Calculated properties

[WC] zincblende cobalt mononitride: density of states N(E) averaged over approximately EF ± 0.2 eV = 0.725 states/eV per atom, mean Fermi velocity ⟨vF⟩ = 4.956 10⁵ m/s
[HSE06] SnGe2STe2 (P-3m1), under an applied pressure of 2 GPa (remark: doubtful): density of states N(E) averaged over approximately EF ± 0.2 eV = 0.019 states/eV per atom
[rev-vdW-DF2] HfTiSe2Te2 (P3m1), at 1.5 GPa: density of states N(E) averaged over approximately EF ± 0.2 eV = 0.360 states/eV per atom
[PBEsol] Cu4AgGa (Cmmm), on the lattice of Au4AgGa: density of states N(E) averaged over approximately EF ± 0.2 eV = 0.352 states/eV per atom
[AM05] PbAl2SnO6 (P4/mmm): density of states N(E) averaged over approximately EF ± 0.2 eV = 0.242 states/eV per atom
[MS-B86bl] ordered GeMgSe0.5Te1.5 (P3m1): density of states N(E) averaged over approximately EF ± 0.2 eV = 0.175 states/eV per atom
[PBEsol] CoRh (Pnma): density of states N(E) averaged over approximately EF ± 0.2 eV = 1.520 states/eV per atom, spin polarization ratio near the Fermi energy = 16.57 %, modulus of rigidity (Hill average) = 111.3 GPa, VRH Young's modulus = 288.9 GPa, maximum local spin moment = 1.648 μB, νH = 0.297
[PBEsol] USiS (P4/nmm): density of states N(E) averaged over approximately EF ± 0.2 eV = 1.504 states/eV per atom, spin polarization ratio near the Fermi energy = 63.67 %, modulus of rigidity (Hill average) = 83.10 GPa, VRH Young's modulus = 201.0 GPa, C11 = 236.0 GPa, C12 = 140.2 GPa